Within r2SCAN, a (100) slab of Ga6Ge2BiAs3 [#8] is found to have an adsorption energy of whole H2O in r2SCAN of -0.59 eV.
Within r2SCAN, ZnB2O4 [#122] is found to have a density of 3.93 g/cm³ and a cohesive energy of 5.91 eV/atom. As measured, ZnB2O4 (phase not stated) has a density of 4.2 g/cm³ (single crystal).
Within PBEsol, SiS2 [P42/nmc] is found to have a binding energy of a hydrogen-like donor of 169.0 meV, an orbital radius of a hydrogen-like donor of 5.9 Å and a static permittivity that screens a point charge of 7.3.
Within r2SCAN, BaIr2O6 [#162] is found to have a shear modulus of 33 GPa and a Young's modulus of 90 GPa.
Within HSE06, NaGdI4 [#10] is found to have a calculated least direct gap of 3.42 eV.
Ba4As2Se [#55] was studied in r2SCAN, where its volume equals 39.5 Å³ per atom.
johachidolite CaAlB3O7 was studied in r2SCAN, where its calculated band gap equals 5.93 eV.
Within r2SCAN, a (10-10) slab of Na2Ca11Mg21Ga2O36 [#164] (remark: may be polar) is found to have a surface energy of 2.08 J/m².
PdPtGa [#62] was studied in r2SCAN, where its shear modulus equals 47 GPa and its Young's modulus equals 129 GPa.
Ag5Cu2I8 [#111] was studied in r2SCAN, where its bulk modulus equals 23 GPa.
A (100) slab of Cu2Ti5O11 [#2] (on: cation) was studied in r2SCAN+U, where its adsorption energy of CO on a metal or metalloid ion equals -1.39 eV, its adsorption energy of H2O on a metal or metalloid ion equals -0.92 eV and its adsorption energy of CO on a metal or metalloid ion less that of H2O equals -0.47 eV.
La2Co [Pnma] was studied in r2SCAN, where its density equals 7.03 g/cm³, its energy above competing phases equals 30 meV/atom, its cohesive energy equals 4.23 eV/atom and its states at Fermi level equals 0.84 per eV per atom.
Within r2SCAN+rVV10, Cs2AuIn6 [I4/mmm] is found to have a net moment of 0.00 μB per atom.
PtSiS [#29] was studied in r2SCAN, where its net moment equals 0.00 μB per atom.
NaLa3GeSe3 [#214] was studied in HSE06, where its calculated band gap equals 0.39 eV.
MgNi2O4 [Imma] was studied in r2SCANh, where its calculated band gap equals 1.85 eV.